A surface Hf atom (bonded to 3 O and 4 F, and to F of the adsorbate; 2.2 Å below the adsorbate-free surface's top heavy atom) beside intact adsorbed SiF4 on surface-fluorinated (-111)-oriented monoclinic HfO2 (fluorine areal density 18.3 nm⁻²) (adsorbed at a surface density of 0.76 × 10¹⁴ per cm²) was studied in r2SCAN ΔSCF on r2SCAN+rVV10 geometries (remark: its lab check passed, but had no case like this; the surface is metastable, as it has a lower form; its calibration, in a metal, may not carry over; less sure for a transition metal in a compound), where its Hf 4f7/2 BE (vs. E_vac of the adsorbate-free surface, one-point calibration to experiment) equals 24.91 eV.